Simulation summary

| Formula | Symmetry | Method | Remark | Result |
|---|---|---|---|---|
| orthorhombic AsInNi3 | Pmmn | r²SCAN | - | Ni-3d N(EF) per eV per Ni atom 0.56; In-5s N(EF) per eV per In atom 0.071; In-5p N(EF) per eV per In atom 0.21; As-4s N(EF) per eV per As atom 0.049; As-4p N(EF) per eV per As atom 0.32 |
| cubic BPd3Sr | Pm-3m | r²SCAN | - | N(EF) 0.77 per eV per atom |
| AcAgCl4 | C2/m | r²SCAN+rVV10 | - | hole effective mass along [010] 1.1 m0; hole effective mass along a 4.9 m0; out-of-plane hole effective mass (⊥ ab) 39 m0 |
| tetragonal HfRh2Sc | P4/mmm | r²SCAN | - | reflectance at 450 nm 31 %; reflectance at 550 nm 35 %; reflectance at 633 nm 49 %; reflectance at 650 nm 51 % |
| Cs3RbAg2P2 | Pm | r²SCAN with spin–orbit coupling | - | spin-orbit-induced spin splitting in the valence band 0.00 meV; energy separation of the spin-split conduction bands 0.00 meV |
| rhombohedral ClFr2H | R-3m | r²SCAN with spin–orbit coupling | - | spin-orbit-induced spin splitting in the valence band 0.00 meV; valence-band linear Rashba/Dresselhaus spin-splitting coefficient 0.00 eV Å; energy separation of the spin-split conduction bands 0.00 meV; CB spin-splitting coefficient α 0.00 eV Å |
| Ba2Pt2In | Immm | r²SCAN | - | V/N 27.8 Å^3/atom |
| triclinic C14H12MnNO3 | P-1 | r²SCAN+rVV10 | - | single-crystal elastic constant C24 0.4 GPa; single-crystal elastic constant C25 -0.7 GPa; single-crystal elastic constant C26 -3.2 GPa; single-crystal elastic constant C34 1.5 GPa; single-crystal elastic constant C35 -1.4 GPa; single-crystal elastic constant C36 -0.4 GPa |
| orthorhombic Au2Mg5Y | Immm | r²SCAN | - | absorptive part of the interband relative permittivity at 3 eV 6.9; absorptive part of the interband relative permittivity at 5 eV 2.6 |
| BaZnOS | Cmcm | r²SCAN with spin–orbit coupling | - | spin-orbit-induced spin splitting in the valence band 0.00 meV; valence-band linear Rashba/Dresselhaus spin-splitting coefficient 0.00 eV Å; energy separation of the spin-split conduction bands 0.00 meV; CB spin-splitting coefficient α 0.00 eV Å |
| tetragonal Cu2LaO2PrS2 | P4mm | r²SCAN shifted to the HSE06 gap | 4f levels left out | direct absorption onset at α = 1 μm⁻¹ 2.99 eV; computed absorption onset energy minus bandgap 0.08 eV; direct absorption onset at α = 10 μm⁻¹ 3.64 eV; direct-transition absorption coefficient α(589 nm) 0.00 per μm; ideal PCE at 0.5 μm absorber thickness (direct transitions only) 4.7 % |
| Hf2TaNbGe2 | Immm | r²SCAN | - | formation enthalpy -0.66 eV per atom |